- Cs2HfF4Cl2 in C2/m, neutral F vacancy, 36-atom cell: PBEsol net spin magnetic moment per cell 1 Bohr magnetons
- SrHOBr in No. 12, N replacing O, 1 in 8: PBEsol net spin magnetic moment per cell 1 Bohr magnetons, largest local magnetic moment (spin contribution) 0.281 Bohr magnetons